Simulation summary

When the uncharged aqueous species [Ge(C6H5O)(OH)3(H2O)] (trigonal bipyramidal, singlet, ligand bound by 1 phenolic O; ligand, in any protonation state: phenolate) is calculated with B3LYP-D4/C-PCM with 12 explicit outer waters, the d_mean(Ge–O_phenolic) is 1.886 Å, the average Ge–O(hydroxide) bond length is 1.795 Å, the mean Ge–O(H2O) bond length is 2.058 Å, the no. of H-bonds donated to outer H₂O is 5 and the number of hydrogen bonds accepted from outer-sphere water molecules is 6.